Simulation summary

r2SCAN predicts that V4Ni (C2/m) (+1.5% equibiaxial strain in (001)) has a density of states within about 0.2 eV of the Fermi level of 0.988 states/eV per atom, an energy relative to the unstrained cell of 4.881 meV/atom and a mean in-plane stress, positive in tension of 4.445 GPa.